{"formula": "tetragonal Sr10Bi4O3", "sg": "I4/mmm", "xc": "r2SCAN meta-GGA", "lattice constant a [Å]": 5.056, "lattice constant c [Å]": 39.39}
{"formula": "cubic Ta4SiSe8", "sg": "F-43m", "xc": "r2SCAN meta-GGA", "lattice constant a [Å]": 10.40}
{"formula": "BaFeRhAs2", "sg": "I-4m2", "xc": "r2SCAN meta-GGA", "lattice constant a [Å]": 4.007, "lattice constant c [Å]": 12.82}
{"formula": "tetragonal CuInSiSe4", "sg": "I-4", "case": "Al_{Si} defect, 1 out of 5", "xc": "r2SCAN meta-GGA", "lattice constant a [Å]": 5.817, "lattice constant c [Å]": 10.45, "mean distance from the doped site to its 4 nearest neighbours [Å]": 2.392, "change in volume per atom [%]": 0.237}